{"compound": "La3YSc2O9", "space_group": "Cm", "system": "substitutional N on the O site (NO) (site 3 of 9), 1 out of 27", "method": "DSH", "computed occupied-unoccupied gap [eV]": 3.942, "total spin moment per cell [μ_B]": 1, "largest on-site spin moment [μ_B]": 0.764}
{"compound": "CdAs2 (001) surface", "space_group": "P4_12_12", "system": "10.3-Å-thick slab", "method": "HSE06", "average distance from each atom to its closest neighbor [Å]": 2.482, "slab thickness between the outermost nuclei [Å]": 8.242, "shortest interatomic contact [Å]": 2.404}
{"compound": "chalcopyrite CuInS2", "space_group": "I-42d", "system": "Mo substituting for Cu, 25% Mo", "method": "GAM", "computed occupied-unoccupied gap [eV]": 0.000}
{"compound": "mitrofanovite Pt3Te4", "space_group": "R-3m", "system": "substitutional Ir on the Pt site (IrPt) (next to 3 Pt and 3 Te), 1 out of 12", "method": "optB88-vdW", "near-Fermi-level density of states (DOS, window half-width ≈ 0.4 eV) [states/eV per atom]": 0.352}
{"compound": "Pd2Sn (10-10) surface", "space_group": "P-62m", "system": "6.4-Å-thick slab", "method": "MACE-MPA-0 (machine-learned potential)", "specific surface energy [J/m²]": 1.16}
{"compound": "Cu2HfS3", "space_group": "P21/m", "system": "(100) surface, 6.0 Å film", "method": "r²SCAN", "ionization potential (IP) [eV]": 5.02}
{"compound": "KAlSiO4", "space_group": "I-4", "system": "substitutional Pb on the Al site (PbAl), 1 out of 4", "method": "HSE06", "cell length a [Å]": 5.355, "unit-cell edge length c [Å]": 7.922, "average distance from the impurity site to the 4 nearest atoms [Å]": 2.161, "relative change in volume per atom [%]": 4.618}
{"compound": "BaIrNiZn", "space_group": "R3m", "method": "BEEF-vdW", "near-Fermi-level density of states (DOS, window half-width ≈ 0.2 eV) [states/eV per atom]": 0.563, "average Fermi velocity [10⁵ m/s]": 3.629}
{"compound": "Ti3Co2Si3", "space_group": "Cmcm", "method": "BEEF-vdW", "remark": "doubtful: it includes the strain energy of another functional's geometry", "enthalpy of formation [eV atom⁻¹]": -0.73}
{"compound": "SrIrZnGa", "space_group": "R3m", "system": "neutral Sr vacancy, 32-atom cell", "method": "r²SCAN", "average nearest-neighbor outward relaxation at the defect site [Å]": -0.015, "largest displacement of a host atom [Å]": 0.617}
{"compound": "Ir3Rh", "space_group": "I4/mmm", "system": "(100) surface, 9.5 Å film", "method": "PBEsol", "near-Fermi-level density of states (DOS, window half-width ≈ 0.2 eV) [states/eV per atom]": 1.150}
{"compound": "Mg3Gd2Ni2 (110) surface", "space_group": "Cmmm", "system": "7.6-Å-thick slab", "method": "HSE06", "E_vac − E_F [eV]": 3.29}
{"compound": "Au3Sn2Sb2", "space_group": "C2/m", "system": "(110) surface, 8.1 Å film", "method": "BLYP", "E_vac − E_F [eV]": 4.04}
{"compound": "Sc3Zr", "space_group": "P4/mmm", "method": "HSE06", "near-Fermi-level density of states (DOS, window half-width ≈ 0.2 eV) [states/eV per atom]": 1.081, "average Fermi velocity [10⁵ m/s]": 2.844}
{"compound": "MgPb2SSe2 (100) surface", "space_group": "Imm2", "system": "10.2-Å-thick slab", "method": "LDA", "remark": "doubtful: it includes the strain energy of another functional's geometry", "specific surface energy [J/m²]": 0.72}
{"compound": "Sr2TaNb4O9", "space_group": "P4/mmm", "system": "substitutional C on the O site (CO) (next to 2 Ta), 1 out of 18", "method": "r2SCAN+D3(BJ)", "near-Fermi-level density of states (DOS, window half-width ≈ 0.4 eV) [states/eV per atom]": 0.172}
{"compound": "In6Ga4As3P3Sb4", "space_group": "C222", "method": "PET-OMat-S (machine-learned potential)", "G_VRH [GPa]": 27.09, "VRH Young's modulus [GPa]": 68.49, "highest Gamma-point phonon wavenumber of the calculated cell [cm⁻¹]": 294.8, "E_mix (ref. In3Ga2As3Sb2 and In3Ga2P3Sb2, both I-4m2) [meV atom⁻¹]": -0.010, "Poisson's ratio ν_H in the Hill approximation": 0.264, "H_V (empirical estimate) [GPa]": 4.091}
{"compound": "V2MoCr", "space_group": "Fm-3m", "method": "MS0", "near-Fermi-level density of states (DOS, window half-width ≈ 0.2 eV) [states/eV per atom]": 0.779, "average Fermi velocity [10⁵ m/s]": 5.420}
{"compound": "WMoCr (11-20) surface", "space_group": "P3m1", "system": "6.5-Å-thick slab", "method": "r²SCAN", "remark": "doubtful", "near-Fermi-level density of states (DOS, window half-width ≈ 0.2 eV) [states/eV per atom]": 0.909}
{"compound": "Ga5Sb2AsSe3", "space_group": "Pmm2", "method": "PET-OMAD-S (machine-learned potential)", "G_VRH [GPa]": 19.47, "VRH Young's modulus [GPa]": 48.96, "highest Gamma-point phonon wavenumber of the calculated cell [cm⁻¹]": 274.7, "E_mix (ref. Ga5As3Se3 and Ga5Sb3Se3, both Pmm2) [meV atom⁻¹]": 7.204, "Poisson's ratio ν_H in the Hill approximation": 0.257, "polycrystalline P-wave velocity [km/s]": 3.401}
{"compound": "Hf2MnIr", "space_group": "Fm-3m", "system": "neutral Hf vacancy (VHf), calculated in a cell of 32 atoms", "method": "PBEsol", "near-Fermi-level density of states (DOS, window half-width ≈ 0.4 eV) [states/eV per atom]": 0.797}
{"compound": "Sm3InN", "space_group": "Pm-3m", "method": "PBEsol", "near-Fermi-level density of states (DOS, window half-width ≈ 0.4 eV) [states/eV per atom]": 4.135, "spin polarization ratio near the Fermi energy [%]": 83.50, "largest on-site spin moment [μ_B]": 5.356}
{"compound": "TiCu8", "space_group": "I4/mmm", "method": "r²SCAN", "cell length a [Å]": 7.758, "unit-cell edge length c [Å]": 3.601, "mass per unit volume [g/cm3]": 8.524, "average distance from each atom to its closest neighbor [Å]": 2.540, "shortest interatomic contact [Å]": 2.521}
{"compound": "HfZr2Se2Te4", "space_group": "Cm", "method": "r2SCAN+D3(BJ)", "cell length a [Å]": 20.32, "length of lattice vector b [Å]": 3.916, "unit-cell edge length c [Å]": 6.608, "mass per unit volume [g/cm3]": 6.499, "average distance from each atom to its closest neighbor [Å]": 2.765, "angle β between the conventional lattice vectors a and c [°]": 90.41}